Calculated properties

* coherent, periodic (111) multilayer of perovskite-phase CaTiO3 and CaZrO3, 3/1 cation-plane sequence, zero-stress P21/c monodomain, pseudocubic convention a ≤ b ≤ c, fixed-strain response at 0 K: DFT (LDA) (remark: the same calculation in r2SCAN+rVV10 missed its lab check; r2SCAN+rVV10 overestimates undoped CaTiO3's permittivity) relative permittivity perpendicular to the layers, evaluated between ±1 MV/cm 84.4, out-of-plane polarisation induced by a field of 1 MV/cm 7.39 μC cm⁻², stored energy density ∫E dP from 0 to 1 MV/cm normal to the layers 3.60 J/cm³
* gaseous HfF2I2: ωB97X-D3(BJ) dipole moment 0.47 D
* nickel monosilicide (NiSi) (space group Pnma), Os_Si center: DFT-r2SCAN Os Bader charge -0.54 e, local magnetic moment on Os 0 μB, V_rel 2.1 Å^3, minimum Os-Ni distance 2.42 Å, minimum Os-Si distance 2.50 Å
* 2H-aluminium nitride, Ge_Al-V_N, charge -3, spin 1/2, about Cs symmetry, nucleus: N with 4 Al at 1.80 to 2.14 Å, 3.0 Å from the atom with the most spin: r²SCAN on HSE06 geometries e²Qq/h (¹⁴N) -0.49 MHz, atomic spin population (Voronoi partitioning) 0.022 electrons
* cation-deficient wurtzite Zn0.67Mg0.33O with 6.25% of cation sites vacant to compensate Sc on 12.5% of cation sites, unstressed single-domain crystal, disorder represented by a single Zn23Mg16Sc6O48 quasirandom cell: DFT-HSE06 (remark: the same calculation in r2SCAN+rVV10 missed its lab check; uncertain, as one strain is very soft) piezoelectric coefficient d31 -14.4 pm/V, piezoelectric coefficient d15 -6.1 pm/V
* α-aluminum(III) oxide (space group R-3c), C_Al-Mg_Al, charge +3, spin 3/2, about C1 symmetry, nucleus: Mg with 6 O at 1.94 to 2.11 Å, part of the defect, 3.57 Å from the atom with the most spin: DD-PBE0 on HSE06 geometries (remark: the ground state is unsure) ²⁵Mg nuclear quadrupole coupling constant 10.7 MHz, atomic spin population (Voronoi partitioning) 0.000 electrons
* hydroxylated monoclinic HfO2(-111), with 2.3 terminal OH and 2.3 bridging OH per nm², band of the wag of CH2 bonded to two C (one mode per cell) at the reacting site after the step O-H* + Si(nPr)Cl3 → O-Si(nPr)Cl2* + HCl, 1.3 nm² cell: DFT-PBEsol (remark: such values missed their lab check in r2SCAN+rVV10; the product may have lower forms) harmonic frequency 1293 cm^-1
* otherwise H-covered Si(110), band of the rock of CH3 bonded to Ga (mixed with the rock of CH3 bonded to Si; the highest in wavenumber of 3 such; one mode per cell) at the reacting site after the step Ga(CH3)3(g) → Ga(CH3)2* + CH3* (at two bonded surface atoms (bare Si and bare Si)), 1.3 nm² cell: r²SCAN+rVV10 (remark: the product may have lower forms) fraction of the band's vibrational character from the assigned motion 53 %